Simulation summary

crystal, symmetry, case, theory, remark, substitution energy [eV]
TiSi2 (titanium disilicide), No. 153, "Ca replacing Ti (CaTi), on 1 of 9 sublattice sites", PBEsol, -, 3.4
2H-molybdenum ditelluride, No. 194, "La replacing Mo (LaMo), on 1 of 8 sublattice sites", r2SCAN+rVV10, -, 0.2
BaAu2GaGe, Cmme, "Cu substituting for Ga, 1 in 6", PBEsol, doubtful, 1.0
La4O12Ti3, No. 148, "S replacing O (SO) (4-fold site), on 1 of 24 sublattice sites", PBEsol, -, 3.6
AlGaInSb3, No. 6, "Zn replacing Al (ZnAl) (site 2 of 2), on 1 of 4 sublattice sites", r2SCAN, -, 0.5
HIOSr, No. 186, "S replacing I (SI), on 1 of 8 sublattice sites", MACE-MPA-0 (machine-learned potential), -, 1.6
Ag4Al7, P1, "Mg substituting for Ag (site 2 of 4), 1 in 12", HSE06, -, -0.1
C4MoSiTi2, No. 156, "Ga replacing Si (GaSi) (site 1 of 2), on 1 of 6 sublattice sites", r2SCAN, -, 0.5
t-lanthanum vanadate, -, "Cu replacing vanadium (Cu_V), on 1 of 6 sublattice sites", PBEsol, doubtful, 11.2
AgPd2S3, No. 164, "Cl replacing S (ClS), on 1 of 18 sublattice sites", HSE06, doubtful: it includes the strain energy of another functional's geometry, -0.2
Pd13Te3, No. 227, "P replacing Te (PTe) (site 1 of 2), on 1 of 6 sublattice sites", HSE06, doubtful: it includes the strain energy of another functional's geometry, -0.6
Cu2Ga7Sr3, No. 12, "Mn replacing Cu (MnCu), on 1 of 6 sublattice sites", PET-OMat-S (machine-learned potential), -, 0.5
gray tin (tin), -, "substitutional Pd atom (PdSn), on 1 of 32 sublattice sites", PBEsol, doubtful, 0.6
Cu3NbSeTe3, No. 160, "Bi replacing Se (BiSe), on 1 of 4 sublattice sites", r2SCAN, -, 2.4
chalcopyrite AgGaS2, I-42d, "Au substituting for Ag, 1 in 8", optB88-vdW, doubtful: it includes the strain energy of another functional's geometry, 0.8
Ag12Au3Cu, No. 123, "Pb replacing Ag (PbAg) (site 1 of 5), on 1 of 24 sublattice sites", r2SCAN+SOC, doubtful: it includes the strain energy of another functional's geometry, 0.5
α-PbO2-type germania, No. 60, "Se replacing Ge (SeGe), on 1 of 8 sublattice sites", LDA, doubtful: it includes the strain energy of another functional's geometry, 4.6
AuCu5Sn6, No. 148, "As replacing Sn (AsSn), on 1 of 12 sublattice sites", N12, doubtful: it includes the strain energy of another functional's geometry, 0.4
ordered Zr0.5Ti0.5Au3, No. 12, "Na replacing Zr (NaZr), on 1 of 4 sublattice sites", r2SCAN+SOC, doubtful: it includes the strain energy of another functional's geometry, 1.4
Hf3NZn3, No. 227, "In replacing Hf (InHf), on 1 of 12 sublattice sites", r2SCAN, -, 2.3
LaNb2Al4, I4/mmm, "Ta substituting for Nb, 1 in 8", HSE06, -, 0.2
AuSnSbTe3, P21/m, "Cl substituting for Te (next to 3 Au, 1 Sb and 2 Sn), 1 in 12", MACE-MPA-0 (machine-learned potential), -, -1.0
AlO4W, No. 12, "Na replacing Al (NaAl), on 1 of 6 sublattice sites", HSE06, doubtful: it includes the strain energy of another functional's geometry, 3.9
CrN3Sr2, No. 2, "Ba replacing Sr (BaSr) (site 1 of 2), on 1 of 12 sublattice sites", PBEsol, -, 0.4